hexagonal-diamond germanium, neutral H in an interstitial position (H$_{i}$), 36-atom cell, from the pure elements by GGA-PBEsol -> defect formation enthalpy ΔH$_{f}$ 1.34 eV
ZrScHg6 [P-6m2] by vdW-DF -> D(E) averaged from about 0.4 eV below to about 0.4 eV above E$_{F}$ 0.541 states/eV per atom